Calculations on an O atom (bonded to 1 In, 1 Ga and 2 Zn; 3.44 Å from the defect) at an O vacancy (charge 0; the missing O was bonded to 1 In and 2 Zn; nearest metals Zn at 1.8 Å, In at 1.8 Å, Zn at 1.8 Å, In at 3.4 Å and In at 3.4 Å) in amorphous In-Ga-Zn-O (In:Ga:Zn = 1:3:2) with HSE06 on r²SCAN geometries (remark: such values missed their lab check; a learned potential made the glass) yield an oxygen-17 quadrupolar coupling C_Q of 2.64 MHz. Calculations on gaseous Ni(PF3)3 (name: tris(trifluorophosphine)nickel) with binary-encounter-Bethe (BEB) theory on G0W0 levels//ωB97X-D3(BJ) (remark: not checked against measurements) yield a total electron impact ionisation cross-section at 70 eV of 20.3 Å², a total electron impact ionisation cross-section at 100 eV of 21.7 Å², a total electron impact ionisation cross-section at 200 eV of 20.2 Å², a total electron impact ionisation cross-section at 500 eV of 13.6 Å² and a total electron impact ionisation cross-section at 1000 eV of 8.76 Å². Calculations on the gas-phase dissociative electron attachment e⁻ + GaMe3(thf) → GaMe2(thf)⁻ (as loosely held pieces) + CH3 (thf: tetrahydrofuran) with PBE0-D3(BJ)//ωB97X-D3(BJ) (remark: not checked against measurements) yield an Eth (thermochemical, 0 K) of 2.55 eV. Calculations on an O atom (bonded to 1 In, 1 Ga and 2 Zn at 1.85 to 2.18 Å) in amorphous In-Ga-Zn oxide (In:Ga:Zn = 2:1:1) (defect-free, quenched sample 8) with HSE06 on r²SCAN geometries (remark: such values missed their lab check; a learned potential made the glass; the sign means little, as η is near 1) yield an oxygen-17 quadrupolar coupling C_Q of 4.00 MHz. With LAK on r²SCAN geometries, we obtain for an O atom (bonded to 1 In and 2 Ga; 2.69 Å from the defect) at an O vacancy (charge +2; the missing O was bonded to 1 In, 1 Ga and 2 Zn; nearest metals Ga at 2.5 Å, In at 2.6 Å, Zn at 2.6 Å, Zn at 3.4 Å and Ga at 3.5 Å) in amorphous In-Ga-Zn-O (In:Ga:Zn = 1:2:1) (remark: such values missed their lab check; a learned potential made the glass) an oxygen-17 quadrupolar coupling C_Q of 4.24 MHz. With HSE06, we obtain for an O vacancy near the interface of orthorhombic HfO2(100) on amorphous Al2O3 (5.1 Å into the amorphous Al2O3 from interface 2, at a site bonded to 3 Al, Fermi level at the VBM of orthorhombic HfO2, against O2 molecules) (remark: one site in one model; a lower structure may be missing; not checked against measurements) a formation energy for a defect charge of +2 of -0.25 eV. Calculations on the band of the rock of CH3 bonded to Si (the 3rd highest in wavenumber of 3 such; one mode per cell) at the reacting site after the step N-H* + SiMe3(NMe2) → N-SiMe3* + HNMe2 on GaN(101̄0) with NH₂ and H coadsorbed one per site on all first-layer Ga and N atoms respectively (cell area 1.0 nm²) with r²SCAN+rVV10 (remark: the product may have lower forms) yield a wave number (harmonic) of 659 cm^-1 and a ν̃_harm with H replaced by ²H of 496 cm^-1. Calculations on the band of the wag of BH2 bonded to C and Si (one mode per cell) at the reacting site after the step BH3(g) → BH2* + H* (at the two atoms of one dimer (bare Si and bare C)) on bare Si(001)-2×1 (cell area 2.4 nm²) with rev-vdW-DF2 (remark: the product may have lower forms) yield a wave number (harmonic) of 951 cm^-1.